Computed values

Crystal & Symmetry & Case & Method & Remark & Result \\
\hline
Ba$_{4}$NaCuO$_{6}$ & #12 & - & vdW-DF3-opt2 & - & mean atomic volume 17.7 Å³ per atom \\
ZrSnO$_{4}$ & #88 & - & r2SCAN+D3(BJ) & doubtful: the cell and its end members may not have kept one structure & alloy formation enthalpy from the P42/nmc parent compounds ZrO$_{2}$ and SnO$_{2}$ -19.22 meV per atom \\
BaAlSiN$_{3}$ & #4 & - & HSEsol & without LO-TO splitting & highest Γ-point phonon frequency 969 cm^-1 \\
Hf$_{2}$TiN & #65 & - & hybrid DFT (HSE06) & - & lowest optical phonon frequency at Γ (imaginary shown as negative) 97.67 cm^-1 \\
Li$_{3}$Nb$_{2}$BiO$_{9}$ & #164 & - & hybrid DFT (HSE06) & - & formation energy from the elements -1.97 eV atom⁻¹ \\
Ti$_{7}$Au & #123 & - & hybrid DFT (HSE06) & - & D(E) averaged from about 0.2 eV below to about 0.2 eV above E$_{F}$ 0.832 states/eV per atom \\
CdCu6Si & P-6m2 & - & hybrid DFT (HSE06) & doubtful: it includes the strain energy of another functional's geometry & formation energy from the elements 0.01 eV atom⁻¹ \\
Hf3Ti3Fe4Ni2 & I4/mmm & - & r2SCAN+rVV10 & - & mean atomic volume 14.1 Å³ per atom \\
Sc$_{2}$ZrRu$_{3}$Si$_{3}$ & #38 & - & DFT-PBEsol & - & mean atomic volume 15.3 Å³ per atom \\
AgSn$_{2}$Te$_{3}$ & #71 & +3% uniaxial strain along [010] & DFT (r2SCAN) & without LO-TO splitting & highest Γ-point phonon frequency 120 cm^-1 \\
TiHfSb & #107 & - & PBEsol+DMFT & - & highest long-lived on-site d-electron moment in the paramagnetic (PM) phase 0.237 Bohr magnetons; largest unscreened (instantaneous) d-shell local moment 1.660 Bohr magnetons; quasiparticle mass enhancement 1/Z 1.146 \\
Ba$_{2}$GaO$_{3}$Cl & #129 & - & WC & - & calculated E$_{g}$ (direct) 2.075 eV \\
Ca$_{2}$LaTaO$_{6}$ & #148 & -0.8% biaxial strain in the (0001) plane & PBE0 & - & calculated E$_{g}$ (direct) 6.423 eV \\
TiCu$_{3}$S$_{4}$ & #215 & - & DFT-PBEsol & - & formation energy from the elements -0.67 eV atom⁻¹ \\
VNi$_{3}$Se$_{4}$ & #215 & - & mBEEF & - & D(E) averaged from about 0.2 eV below to about 0.2 eV above E$_{F}$ 1.209 states/eV per atom \\
Mg4As2O & I4/mmm & - & DFT (r2SCAN) & - & mean atomic volume 16.4 Å³ per atom \\
omega-phase Zr & - & - & hybrid DFT (HSE06) & - & D(E) averaged from about 0.2 eV below to about 0.2 eV above E$_{F}$ 0.616 states/eV per atom; average v$_{F}$ 3.651 10⁵ m/s \\
ScBiO$_{3}$ & #9 & +3% biaxial strain in the (001) plane & DFT-PBEsol & - & unit cell dimension a 10.12 Å; lattice parameter b 5.956 Å; unit-cell edge length c 9.889 Å; theoretical density 7.152 g/cm^3; mean nearest-neighbour distance 2.110 Å; minimum first-shell distance around Bi 2.176 Å \\
Mg$_{2}$Hf$_{2}$AsP$_{3}$ & #6 & - & DFT-PBEsol & - & lowest optical phonon frequency at Γ (imaginary shown as negative) 57.17 cm^-1 \\
MgCdZn$_{3}$S$_{5}$ & #160 & - & DFT (r2SCAN) & - & mean atomic volume 21.3 Å³ per atom \\
InGaBAlP$_{4}$ & #6 & - & GFN1-xTB (tight binding) & - & lowest optical phonon frequency at Γ (imaginary shown as negative) 25.79 cm^-1 \\
Fe$_{2}$Ni$_{3}$Au & #123 & - & SevenNet-l3i5 (machine-learned potential) & - & mean atomic volume 12.7 Å³ per atom \\
Mg2CdO3 & Immm & - & DD-RSH-CAM & - & calculated E$_{gap}$ 4.72 eV \\
ZrMoS$_{2}$Te$_{2}$ & #156 & - & r2SCAN+rVV10 & - & D(E) averaged from about 0.2 eV below to about 0.2 eV above E$_{F}$ 0.288 states/eV per atom \\